Within r2SCAN+rVV10, monoclinic ZrO2, space group P21/c, with Ge substituted on 6.25% of the cation sublattice (clamped to the polar phase's (111) plane at +2% biaxial strain, in its own lowest orientation, one quasi-random Zr30Ge2O64 cell) is found to have a mean net Bader charge of Ge of 2.51 e, a mean net Bader charge of Zr of 2.68 e and a mean net Bader charge of O of -1.33 e.